DFT results

HI adsorbed on Mo(321) precovered with 6.3 I per nm² (1.11 nm² cell) was studied in RPBE//rev-vdW-DF2 (remark: the same calculation in rev-vdW-DF2 missed its lab check on clean surfaces; an adsorbed state may be short-lived), where its Ead (negative = bound) equals 0.22 eV and its change in adsorbate binding energy from the clean surface (positive = weakened, negative = strengthened) equals 0.64 eV.
Within r2SCAN ΔSCF on r2SCAN+rVV10 geometries, an N atom (bonded to 2 C and Si, and to Si of the surface) of intact adsorbed SiH2(NEt2)2 on clean NiSi(010) (Pnma setting, b the shortest axis) (adsorbed at a surface density of 0.44 × 10¹⁴ per cm²) (remark: not checked against measurements; the thin slab distorts; the surface is metastable, as it has a lower form) is found to have a core-level N 1s binding-energy shift (relative to N bonded to 2 C and Si in gaseous SiH2(NEt2)2, after adding the adsorbate-free surface's work function) of 0.83 eV, an initial-state part of the N 1s shift (relative to N bonded to 2 C and Si in gaseous SiH2(NEt2)2, after adding the adsorbate-free surface's work function) of 3.27 eV and a final-state (screening) part of the N 1s shift (relative to N bonded to 2 C and Si in gaseous SiH2(NEt2)2, after adding the adsorbate-free surface's work function) of -2.44 eV.